At the DFT (r2SCAN) level, v_N in zinc-blende BN (total magnetic moment 1 μB for q = +2 and 0 μB for q = +1) (remark: such values missed their lab check) shows a PL band width W(0 K) for electron capture by the +2 state of 0.69 eV.

At the DFT (r2SCAN) level, Tc_Si in β-Si3N4 (total magnetic moment 1 μB for q = -2 and 0 μB for q = -3, metastable configuration at q = -3) (remark: one charge is never the lowest (negative U); a lower electronic state was found; one charge would lose its carrier to a band; such values missed their lab check) shows an emission FWHM at 0 K for hole capture in charge state -3 of 0.49 eV.

According to hybrid DFT (HSE06), P on Ge's site next to a vacancy of Ge in diamond-cubic Ge (Fd-3m) (net spin 1 μB at charge 0 and 0 μB at charge -1) (remark: the spin is unsure; depends on the cell's size; such values missed their lab check) has a PL band width W(0 K) for electron capture by the 0 state of 0.09 eV and an emission FWHM at 0 K for hole capture in charge state -1 of 0.05 eV.

According to hybrid DFT (HSE06), Cd_Ga in beta-Ga2O3 (No. 12) (Ga site with O coordination number 6 and average bond distance 2.00 Å, supercell moment 2 μB for charge +1, 1 μB for charge 0) (remark: such values missed their lab check) has a PL band width W(0 K) for electron capture by the +1 state of 0.45 eV.

According to HISS, Si_i in 3C-SiC (total magnetic moment 1 μB for q = +1 and 0 μB for q = 0) (remark: one charge is never the lowest (negative U); such values missed their lab check) has a PL band width W(0 K) for electron capture by the +1 state of 0.36 eV and an emission FWHM at 0 K for hole capture in charge state 0 of 0.40 eV.

According to DD-r2SCAN, Te_O in alpha-Al2O3 (total magnetic moment 0 μB for q = +2 and 1 μB for q = +1) (remark: such values missed their lab check) has a PL band width W(0 K) for electron capture by the +2 state of 0.78 eV and an emission FWHM at 0 K for hole capture in charge state +1 of 0.70 eV.

According to hybrid DFT (HSE06), the v_Zr–v_O pair in ZrHfO4 (No. 7) (at an O site coordinated by 1 Hf and 2 Zr (mean distance 2.11 Å), magnetic moment 0 μB in charge state -2 and 1 μB in charge state -3) (remark: the host also self-traps holes; such values missed their lab check) has an emission FWHM at 0 K for hole capture in charge state -3 of 0.53 eV.

At the hybrid DFT (HSE06) level, Li on Al's site in wurtzite AlN (P63mc) (net spin 3 μB at charge +1 and 2 μB at charge 0, in a metastable form at charge 0) (remark: the spin is unsure; such values missed their lab check) shows a PL band width W(0 K) for electron capture by the +1 state of 0.41 eV.

According to HISS, C on O's site next to Sn on Hf's site in monoclinic HfO2 (P21/c) (on the O site with 3 Hf neighbours at a mean 2.08 Å, net spin 2 μB at charge 0 and 1 μB at charge -1, in a metastable form at charge -1) (remark: one charge is never the lowest (negative U); the spin is unsure; the host also self-traps holes; such values missed their lab check) has an emission FWHM at 0 K for hole capture in charge state -1 of 0.52 eV.

According to hybrid DFT (HSE06), v_S in cubic ZnS (total magnetic moment 0 μB for q = +2 and 1 μB for q = +1) (remark: one charge is never the lowest (negative U); such values missed their lab check) has a PL band width W(0 K) for electron capture by the +2 state of 0.24 eV and an emission FWHM at 0 K for hole capture in charge state +1 of 0.31 eV.

According to hybrid DFT (HSE06), the O_i–Au_Si pair in c-Si (total magnetic moment 1 μB for q = 0 and 0 μB for q = -1) (remark: such values missed their lab check) has a PL band width W(0 K) for electron capture by the 0 state of 0.11 eV and an emission FWHM at 0 K for hole capture in charge state -1 of 0.12 eV.

According to hybrid DFT (HSE06), the v_Ga–Mg_Ga pair in wurtzite GaN (No. 186) (total magnetic moment 2 μB for q = -2 and 1 μB for q = -3) (remark: the pair isn't bound at some charges; such values missed their lab check) has an emission FWHM at 0 K for hole capture in charge state -3 of 0.36 eV.